{"compound": "oxygen vacancy near the a-HfO2/a-Al2O3 interface", "system": "within non-crystalline Al2O3, 0.1 Å from interface no. 1", "method": "r2SCAN", "remark": "one site in one model; a metastable level in HSE06; a nearby site is lower; a lower state of another sort isn't counted; the same calculation in HSE06 missed its lab check", "E(+1/0) − E_V, with E_V of amorphous HfO2 [eV]": 3.17}
{"compound": "substitutional nitrogen (N_O) near the interface in an amorphous HfO2-on-SiO2 stack, both layers amorphous", "system": "1.3 Å from interface 1 in a-HfO2, coordinated by 3 Hf", "method": "HISS", "remark": "one site in one model; includes a wider rearrangement of the stack; not converged with the cell's size; an unsure charge correction; the same calculation in HSE06 missed its lab check", "E(+5/+2) − E_V, with E_V of amorphous HfO2 [eV]": 2.08}